| crystal | symmetry | method | result |
|---|---|---|---|
| Mg5Pd6Si (magnesium palladium silicide) | Cmmm | DFT (r2SCAN) | formation energy -0.70 eV per atom |
| Y2Nb3Si4 | P41212 | DFT (r2SCAN) | formation energy -0.87 eV per atom |
| SnCl4·2H2O | Pbcn | r2SCAN+rVV10 | energy above hull 0.0 meV/atom; cohesive energy 3.33 eV/atom; density 2.74 g/cm³; formation energy with spin-orbit coupling -1.169 eV/atom |
| CaPt3As (calcium platinum arsenide) | P4/nmm | DFT (r2SCAN) | mean Bader basin volume (Ca) 12.9 Å³; mean Bader basin volume (Pt) 21.1 Å³; mean Bader basin volume (As) 16.3 Å³ |
| AcPa9O20 (actinium protactinium oxide) | P-1 | DFT (r2SCAN) | electrons per atom (filled shells, Ac 6d) 1.1; band centre from the Fermi level (filled shells, Ac 6d) -6.37 eV; electrons per atom (filled shells, Ac 5f) 0.4; band centre from the Fermi level (filled shells, Ac 5f) -5.55 eV; electrons per atom (filled shells, Pa 6d) 1.4; band centre from the Fermi level (filled shells, Pa 6d) -6.92 eV |
| Hf2Ti3Si4 (hafnium titanium silicide) | P2_1/c | DFT (r2SCAN) | field gradient Vzz (Hf) -5.87 ×10²¹ V/m²; field gradient's asymmetry (Hf) 0.84; quadrupole coupling size (Hf) 479 MHz; highest NQR line (Hf) 94.8 MHz |
| SrMnF4 | I41/a | r2SCAN+U | hole mass (in the ab plane) 22 m_e; hole mass (along c) 48 m_e |
| La2MgPt3P4 | P-4m2 | DFT (r2SCAN) | reflectance (450 nm) 43 %; reflectance (550 nm) 42 %; reflectance (633 nm) 42 %; reflectance (650 nm) 42 % |